{"formula": "a-InZnO (In:Zn = 1:5)", "case": "H atom (neighbours Zn at 1.73 Å (which has 3 O), In at 1.82 Å (4 O), Zn at 2.16 Å (3 O); nearest O at 2.50 and 2.67 Å) at an O vacancy holding one H (charge -1; as H on metal; the missing O was bonded to 1 In and 3 Zn; nearest metals Zn at 1.7 Å, Zn at 1.9 Å, In at 2.1 Å, Zn at 2.6 Å and Zn at 2.9 Å)", "xc": "HSE06 on r²SCAN geometries", "remark": "such values missed their lab check, which had only other elements; a learned potential made the glass; it may ionize in a larger cell; metals trap two of the electrons, and in HSE06 such forms are almost never as stable as charge +1", "²H C_Q [MHz]": -0.043, "EFG tensor asymmetry": 0.82}
{"formula": "bixbyite In2O3", "sg": "Ia-3", "case": "As on O's site, charge +2, spin 1/2, about C1 symmetry, nucleus: In with 4 O at 2.06 to 2.17 Å and 1 As at 2.43 Å, 2.43 Å from the atom with the most spin", "xc": "r²SCAN on HSE06 geometries", "remark": "this charge is never the stable one; the isotropic part lacks core polarization", "¹¹⁵In isotropic hyperfine constant [MHz]": -93.4, "anisotropic ¹¹⁵In hyperfine interaction constant b (A∥ = a + 2b) [MHz]": 3.97}
{"formula": "short-circuited capacitor of tetragonal P4mm PbTiO3 (001) between a SrO-terminated SrRuO3(001) bottom electrode and a SrO-terminated SrVO3(001) top electrode", "case": "17 cation planes thick, ending in TiO2, cubic perovskite SrRuO3 and cubic perovskite SrVO3 strained to fit the film, abrupt single-domain model, polarized away from the top interface, reached by spontaneous reversal from the opposite polarity", "xc": "RPBE on r²SCAN+rVV10 geometries", "remark": "the same calculation in HSE06 missed its lab check; carriers spilled into the film in r2SCAN+rVV10, so barriers and fields reflect a pinned band edge, not the interface", "electron SBH at the interface on the tail side of the polarization vector [eV]": 0.85, "n-type SBH (polarization into the interface) [eV]": -0.25, "p-type SBH (polarization away from the interface) [eV]": 0.85, "φBp at the interface where P points from the film into the electrode [eV]": 1.95}
{"formula": "tetragonal TiSrO3", "case": "Cd_Ti, charge -1, spin 1/2, about C1 symmetry, nucleus: O with 1 Ti at 1.81 Å, 1 Cd at 2.14 Å and 4 Sr at 2.58 to 3.04 Å, 5.01 Å from the atom with the most spin", "xc": "PBEsol on HSE06 geometries", "remark": "this charge is never the stable one; some of the distortion may be the host's own", "isotropic part of the ¹⁷O hyperfine tensor [MHz]": -5.09, "anisotropic part b of the ¹⁷O hyperfine interaction (A∥ = a_iso + 2b) [MHz]": -3.58, "eQV_zz/h at the ¹⁷O nucleus [MHz]": -1.65, "Voronoi spin population of the atom [electrons]": 0.021}
{"formula": "h-BN-like ZnO with 8.33% Cd substitution on the cation sublattice, layers constrained to be planar", "case": "wz (0001) in-plane lattice, ε∥ = -3%, 1 SQS, Zn44Cd4O48", "xc": "r²SCAN+rVV10", "average Bader charge of Zn [e]": 1.26, "average Bader charge of Cd [e]": 1.25, "average Bader charge of O [e]": -1.26}
{"formula": "ordered Hf0.5Zr0.5O2", "sg": "#7", "case": "N_i, N↑ − N↓ equivalent to 0 μB at q = +1 and 1 μB at q = 0", "xc": "DD-r²SCAN", "remark": "a lower electronic state was found; one vibration describes it poorly; from an extrapolated curve; such values missed their lab check", "Huang–Rhys factor in charge state 0, starting from the geometry of charge state +1": 120}
{"formula": "zinc-blende GaAs", "sg": "F-43m", "case": "O on As's site next to Te on As's site, charge +1, spin 1/2, about C1 symmetry, nucleus: Te with 4 Ga at 2.67 to 2.74 Å, part of the defect, 4.58 Å from the atom with the most spin", "xc": "HSE06 hybrid DFT", "remark": "this charge is never the stable one", "Voronoi spin population of the atom [electrons]": 0.009, "integrated p spin density inside the atomic PAW sphere [electrons]": 0.004, "d-projected spin magnetization within the atom's PAW sphere [electrons]": 0.001}
{"formula": "clean Si(100)-p(2×2) with buckled dimers", "case": "C atom (bonded to 3 H and C; one of 9 alike) of intact adsorbed Ta(NtBu)(NEt2)3, adsorption density 0.42 nm⁻²", "xc": "r²SCAN+rVV10", "remark": "at best metastable, as a reacted form is lower", "bonded C–H distance [Å]": 1.09, "C-C bond distance [Å]": 1.52, "z coordinate relative to the highest non-hydrogen atom of the slab without adsorbate [Å]": 4.1}